DFT results

CsRb₂ZnH₅ in I4/mcm / r2SCAN / effective mass of electrons in the (001) plane 0.78 m_0 / electron effective mass along c 0.59 m_0
RbLi₆TaO₆ in R3̄m / r2SCAN / effective mass of electrons in the (001) plane 3.6 m_0 / electron effective mass along c 3.1 m_0
Zr2AgIn in I4/mmm / r2SCAN / mean atomic volume 21.0 Å³/atom
HfPt₆Sn in P4/mmm / r2SCAN / occupation n_5d per Hf atom 2.9 / EF-referenced center of mass of the occupied Hf 5d partial DOS -4.10 eV / occupation n_5d per Pt atom 9.0 / EF-referenced center of mass of the occupied Pt 5d partial DOS -3.66 eV / occupation n_5s per Sn atom 1.4 / EF-referenced center of mass of the occupied Sn 5s partial DOS -8.36 eV
Mg₄NiZn₃ in P4/mmm / r2SCAN / ωp 6.65 eV / Fermi velocity vF (rms) 9.11 ×10⁵ m/s / product of electrical resistivity ρ and carrier mean free path λ 11.0 ×10⁻¹⁶ Ω m² / minimum plasma energy ħω_p 5.84 eV / plasma frequency along the direction where it is highest 7.02 eV / best-axis ρλ 10.2 ×10⁻¹⁶ Ω m²
CoNi₄Ga₅ in P4/mmm / r2SCAN / interband imaginary permittivity ε″ at 3 eV 8.4 / interband imaginary permittivity ε″ at 5 eV 8.7
CrTeI in P3m1 / HSE06 / calculated E_gap 0.91 eV
PbInBr₂F in Pmmn / r²SCAN + spin-orbit coupling / spin-orbit-induced spin splitting in the valence band 0.00 meV / VB spin-splitting coefficient α 0.00 eV Å / spin splitting of the conduction band 0.00 meV / conduction-band spin-splitting constant α 0.00 eV Å
MgRhZn₆ in P6/mmm / r2SCAN / interband imaginary permittivity ε″ at 3 eV 17 / interband imaginary permittivity ε″ at 5 eV 5.8
Y2ScZrAs4 in P2/m / r2SCAN / formation energy -1.63 eV per atom
Ba₃Au₂Ga₂ in Immm / r2SCAN / volume-normalized absorption cross section of a small nanosphere in water (400–700 nm) 28 μm²/μm³ / volume-normalized absorption cross section of a small nanosphere in water (700–1350 nm) 6.6 μm²/μm³
Ba₄Gd₂Cd₃S₁₀ in Cmc2₁ / r²SCAN+rVV10 / ΔE to next VB (same spin) 0.00 eV
Ba2LuCrO6 in Fm-3m / r²SCAN+U / valence band effective density of states Nv at 300 K 6.3e+20 cm⁻³ / ΔE to next VB (same spin) 0.36 eV / energy separation between the spin-up and spin-down valence-band maxima 0.39 eV
copper germanium sulfide (Cu₂GeS₃) in Fdd2 / r²SCAN shifted to the HSE06 gap / calculated optical absorption onset relative to Eg 0.09 eV / threshold energy for direct absorption of 10 per micrometer 1.88 eV / α_dir(589 nm) 15 per μm / ideal PCE at 0.5 μm absorber thickness (direct transitions only) 30.1 %
KUSe₂Cl in P2₁/m / r²SCAN+rVV10 / average QTAIM charge of K 0.84 e / average QTAIM charge of U 2.04 e / average QTAIM charge of Se -1.09 e / average QTAIM charge of Cl -0.71 e
CaRh4As3 in P4/mmm / r2SCAN / formation energy -0.74 eV per atom
Rb₂MnF₅ in P4/mmm / r²SCAN+U / hole effective mass along the c axis 1.0 m_0
Cd2SbP2I in C2/c / r²SCAN+rVV10 / effective hole mass 10° away from the [101] direction 0.62 m_0 / effective hole mass 4° away from the [101̄] direction 1.1 m_0 / effective hole mass parallel to b 1.7 m_0
CrZn2Al in P4/mmm / r2SCAN / modulus of the zinc nuclear quadrupole coupling e²Qq/h 8.56 MHz / frequency of the uppermost Zn NQR line 2.52 MHz / zz component of the Al electric-field-gradient tensor in its principal axis system 2.24 ×10²¹ V/m² / EFG asymmetry parameter η at the Al site 0.00 / modulus of the aluminum nuclear quadrupole coupling e²Qq/h 7.94 MHz / frequency of the uppermost Al NQR line 2.38 MHz
CuScCl₄ in C2/c / HSE06 / calculated E_gap 3.22 eV
MgHf₂Sn in P4/mmm / r2SCAN (remark: metallic, and in good metals electrons carry most of the heat) / Wiedemann–Franz electronic thermal conductivity at 300 K 33 W/m·K / B/G 1.75 / vl 4.18 km s⁻¹ / speed of sound (transverse waves) 2.38 km s⁻¹ / average sound velocity 2.65 km s⁻¹ / θD 285 K / minimum lattice contribution to the thermal conductivity 0.65 W/m·K
CaPtIrO₆ in P3̄1c / r2SCAN / basal-plane hole effective mass 2.5 m_0 / hole effective mass along the c axis 8.8 m_0
Mg₂Pd₂Pt₄P in I4/mmm / r2SCAN / hyperbolic spectral bandwidth Δ(ħω) 0.00 eV / ⟨ε2^inter⟩ (800–2500 nm) 39
CoNb₃S₆ in P6₃22 / r2SCAN / 3d-projected local density of states at the Fermi level per eV per cobalt atom 0.38 / 4d-projected local density of states at the Fermi level per eV per niobium atom 0.78 / 3p-projected local density of states at the Fermi level per eV per sulfur atom 0.13
Pd₂Pt₃Sn₂ in C2/m / r2SCAN / formation energy -0.41 eV per atom
C₂₆H₁₈Br₂Cl₂CuN₄O₆S₂ in P1̄ / HSE06 / calculated direct gap Eg^dir 2.95 eV
CrGeON in P4/mmm / r2SCAN / hyperbolic spectral bandwidth Δ(ħω) 0.95 eV / ⟨ε2^inter⟩ (800–2500 nm) 12
BaCdBi₂ in I4/mmm / r²SCAN+rVV10 / occupation n_6p per Bi atom 4.1 / EF-referenced center of mass of the occupied Bi 6p partial DOS -2.02 eV
Ba₂SnTe₄ in P2₁/m / r²SCAN+rVV10 / average QTAIM charge of Ba 1.44 e / average QTAIM charge of Sn 0.77 e / average QTAIM charge of Te -0.91 e
C10H10BCl3CuF4N2S2 in P-1 / HSE06 / size of the largest magnetic moment inside any copper atomic sphere 0.65 Bohr magnetons
YMgPd2As2 in P63/mmc / r2SCAN / interband imaginary permittivity ε″ at 3 eV 12 / interband imaginary permittivity ε″ at 5 eV 7.6
In₃Sn₃Se₈ in R3̄m / r²SCAN+rVV10 / DOS at EF 0.48 per eV per atom